Computed values

According to CCSD(T)-corrected RPA+rSE//r2SCAN+rVV10, CH₄ adsorbed on α-cristobalite SiO₂(101) with 2.4 × 10¹⁴ OSiMe3 and 2.4 × 10¹⁴ OH per cm² (coverage 0.61 × 10¹⁴ cm⁻², molecular state) (remark: not checked against measurements; one of several forms of this termination) has a ΔE_ads (negative means binding) of -0.19 eV.

According to r2SCAN with HSE06 band edges, interstitial Ta in wurtzite GaN (P63mc) (remark: a lower state may be missing; an unsure finite-size correction; the guest may have taken a host atom's site; such peaks were too low in GaN) has a free-to-bound emission peak (radiative hole capture, initial q = +2) of 1.73 eV.

According to r2SCAN+rVV10, wurtzite Al₀.₆₇Sc₀.₃₃N(0001) sandwiched between short-circuited Ru(0001) electrodes (8 cation planes thick, ordered alloy with zigzag chains of the rarer cation, hcp Ru strained to fit the film, abrupt single-domain model, planes counted from the interface that the polarization points away from) (remark: not checked against measurements) has an out-of-plane component of the cation–anion relative polar displacement for cation layer 1 of 0.51 Å, an out-of-plane component of the cation–anion relative polar displacement for cation layer 2 of 0.51 Å, an out-of-plane component of the cation–anion relative polar displacement for cation layer 3 of 0.51 Å, an out-of-plane component of the cation–anion relative polar displacement for cation layer 4 of 0.52 Å, an out-of-plane component of the cation–anion relative polar displacement for cation layer 5 of 0.52 Å and an out-of-plane component of the cation–anion relative polar displacement for cation layer 6 of 0.51 Å.

At the rev-vdW-DF2 level, Se substitutional at the Zr site of freestanding single-layer 1T-ZrSe₂ (remark: such values missed their lab check) shows a charge-state transition level (2+/0) referenced to the VBM of -0.71 eV, a charge-state transition level (2+/0) under the CBM of 1.16 eV, an ε(+2/0) − E_vac of -6.47 eV, a charge-state transition level (0/2-) referenced to the VBM of 0.82 eV, a charge-state transition level (0/2-) under the CBM of -0.36 eV and an ε(0/-2) − E_vac of -4.94 eV.

According to B3LYP-D4/C-PCM with no outer waters, [Cu(SO₄)(OH)]2− in water (linear, singlet, ligand bound by 1 sulfuryl O; ligand, in any protonation state: sulfate) has an O–H bond length of the H with the most positive partial charge of 0.969 Å, a zero-point energy of 74.7 kJ/mol and a CN_Cu of 2.

According to PBEsol, interstitial O at the asymmetric 70° grain boundary (10 -6 -4 1)/(8 -6 -2 -9) in hcp Ru (site ranked 41 of 137 from the most stable by a learned potential, 0.99 solute atoms per nm²) (remark: not checked against measurements; it moved off that site as it relaxed) has a segregation energy relative to the most stable bulk Ru site (negative = bound) of -1.85 eV.

According to r2SCAN-D4//ωB97X-D3(BJ), the gas-phase dissociative ionization e⁻ + AlMe2(GeH3) → AlMe2⁺ + GeH3 + 2 e⁻ (remark: not checked against measurements) has a minimum energy thermochemically required for the reaction at 0 K of 9.09 eV.

At the HSE06 on r2SCAN geometries level, an O atom (bonded to 1 In and 2 Ga; 3.79 Å from the defect) at an O vacancy holding two H (charge 0; as two H on metals; the missing O was bonded to 1 In and 3 Zn; nearest metals Zn at 1.9 Å, In at 2.0 Å, Zn at 2.1 Å, Zn at 2.9 Å and Zn at 3.1 Å) in InGaZnO₄ (amorphous, low density, 4.75 g/cm³) (remark: such values missed their lab check; a learned potential made the glass) shows a ¹⁷O quadrupole coupling C_Q (eQV_zz/h) of 5.20 MHz.

According to ωB97X-D3(BJ), gaseous Ru(CO)2(PH3)⁻ (doublet, anion of: dicarbonyl(phosphine)ruthenium) has a charge on the Ru atom from Hirshfeld population analysis (HPA) of -0.10 e, a Hirshfeld fragment charge of each CO ligand of -0.41 e, a net Hirshfeld charge of the phosphine fragment of -0.09 e, a Hirshfeld ρs(Ru) of 0.67, a Hirshfeld spin per CO of 0.12 and a phosphine ligand Hirshfeld spin population of 0.10.

According to r2SCAN, interstitial He at the coherent twin boundary on (112) in Nb (Im-3m) (after sliding sideways from the ideal structure) (remark: not checked against measurements; may not be converged with the cell's size) has a defect–fault interaction energy at the energetically preferred fault site, negative if attractive of 0.092 eV and a segregation energy at the lowest-energy site near the fault (negative = bound) of 0.067 eV.

At the r2SCAN+rVV10 level, the etch step (*Ge)(*GeH)(*Si)Si(OH) + H2O(g) + H2O(g) → (*GeH)(*Si)Si(OH)2 + *GeH + H2O(g) (H2O breaking the Si-Ge back bond, with a second H2O as the proton's relay) on Si₀.₅Ge₀.₅(100) with Si–OH and Ge–H on every dimer, alternating between the two sides of the row (initial d(Si–O) = 1.66 Å, d(Si–Si) = 2.36 Å, d(Si–Ge) = 2.39 and 2.47 Å at the reacting Si, 2.39 Å bond cleaved, 1.22 nm² supercell) (remark: not checked against measurements; one random arrangement of the alloy) shows a total adsorption energy of the two co-adsorbed reactants (negative for exothermic adsorption) of -1.36 eV, an E_rxn (non-interacting products minus non-interacting reactants) of -0.33 eV, a reaction energy E_rxn (separated reactants to separated products, best of the sites sampled) of -0.42 eV, a reaction energy before product desorption (relative to isolated reactants) of -1.04 eV and a desorption energy of the gas-phase product of 0.70 eV.

At the ωB97M-V//ωB97X-D3(BJ) level, the TaCl(OH) + Cl channel of gas-phase TaCl₂(OH) dissociation (remark: not checked against measurements; a ground state's spin is unsure; spin-contaminated) shows a BDE at 0 K of 5.06 eV.